First-principles data

Q: What does r²SCAN on HSE06 geometries give for a pair made of a substitutional Ga impurity at the Mg site and a vacant Mg site in magnesium monoxide (charge +2, spin 3/2, about C2v symmetry, nucleus: O with 6 Mg at 2.07 to 2.16 Å, 2.93 Å from the atom with the most spin, mean of 4 alike) (remark: in a test radical the isotropic part was over 25% off the all-electron value)?
A: The isotropic part of the ¹⁷O hyperfine tensor is -1.54 MHz and the axial component of the ¹⁷O hyperfine tensor, (A∥ − A_iso)/2 is -2.34 MHz.

Q: What does rev-vdW-DF2 give for the band of the torsion of OH bonded to Hf (mixed with the bend of OH bonded to Hf and Si; one mode per cell) at the reacting site after the step O-HfCl2(OH)* + H2O → O-HfCl(OH)2* + HCl (earlier: HfCl4 binds at O-H and loses Cl as HCl, then H2O replaces the grafted group's Cl with OH, releasing HCl) on hydroxylated α-cristobalite SiO₂(101) (single silanols, 4.9 OH/nm²) (1.6 nm² supercell) (remark: such values missed their lab check in r2SCAN+rVV10; the product may have lower forms; less sure, as it couples to atoms that were held)?
A: The harmonic frequency is 448 1/cm.

Q: What does r²SCAN+rVV10 on r²SCAN geometries give for (111) cleavage with Zr replacing Ir atoms at the fracture plane in iridium (Fm3̄m, #225) (3.91 Zr atoms/nm² (1 per 4 primitive surface cells), charge-neutral supercell, cleaved between atomic layers 2.22 Å apart) (remark: not checked against measurements)?
A: The relaxed W_sep (total for the two surfaces) is 5.63 J/m².

Task: estimate the ωB97X-D3(BJ) result for the gas-phase protolysis Pt(CH3)2(cod) + CH3CH(CH3)OH → Pt(CH3CH(CH3)O)(CH3)(cod) + CH4 (cod: 1,5-cyclooctadiene).
Answer: S(products) − S(reactants) at 298 K and 1 bar -50.0 J/(mol K) and zero-point energy correction to the reaction enthalpy -1.9 kJ/mol

Q: What does RPBE on rescaled r²SCAN geometries give for the V_Al–Ar complex in cobalt monoaluminide (Pm3̄m, #221) (remark: not checked against measurements; run without spin, though r2SCAN would give the crystal moments; the small cell strains the interstitial, raising its energy)?
A: The common logarithm of the vacancy content per matrix atom that puts half of the Ar in Ar–vacancy complexes at 100 °C is -86.8, the common logarithm of the vacancy content per matrix atom that puts half of the Ar in Ar–vacancy complexes at 400 °C is -48.1 and the common logarithm of the vacancy content per matrix atom that puts half of the Ar in Ar–vacancy complexes at 800 °C is -30.2.

Q: What does DFT-HSE06 give for S on C's site in 4H-SiC (P63mc) (4H polytype, charge +1, spin 1/2, on the hexagonal site of C, about Cs symmetry, nucleus: S with 4 Si at 2.18 to 2.31 Å, part of the defect, 2.31 Å from the atom with the most spin) (remark: the isotropic part lacks core polarization)?
A: The ³³S Fermi contact hyperfine coupling is 52.2 MHz and the b(³³S) [A∥ = a + 2b] is 1.44 MHz.

Task: estimate the LAK on r²SCAN geometries result for an O atom (neighbours Ga at 1.90 Å (which has 4 O), Ga at 1.97 Å (5 O), In at 2.20 Å (5 O), In at 2.24 Å (6 O); 2.45 Å from the defect) at an O vacancy holding one H (charge +1; as H on metal; the missing O was bonded to 1 In and 2 Ga; nearest metals Ga at 1.7 Å, In at 2.0 Å, Ga at 2.6 Å, Ga at 3.3 Å and In at 3.4 Å) in amorphous In-Ga oxide (In:Ga = 1:2) (remark: such values missed their lab check; a learned potential made the glass).
Answer: oxygen-17 quadrupolar coupling C_Q 2.61 MHz and η_Q 0.77

Q: What does DFT-r2SCAN give for an O atom (of a hydroxyl; neighbours Zn at 2.05 Å (which has 5 O), Zn at 2.09 Å (5 O), In at 2.27 Å (6 O); H at 1.014 Å; 1.01 Å from the defect) at interstitial H (charge -1; as a hydroxyl; nearest metals Zn at 2.2 Å, In at 2.4 Å, In at 2.6 Å, Zn at 2.7 Å and Zn at 2.8 Å) in amorphous In-Ga-Zn oxide (In:Ga:Zn = 2:1:3) (remark: not checked against measurements; a learned potential made the glass; it may ionize in a larger cell; metals trap two of the electrons, and in HSE06 such forms are almost never as stable as charge +1; without the cell's charged background, about 0.2 eV higher per unit of positive charge; with the core hole its sign may differ)?
A: The initial-state chemical shift of the O 1s binding energy from its mean in the defect-free film is 0.44 eV and the O 1s BE shift (initial state only, same atom, defective minus pristine) is 0.63 eV.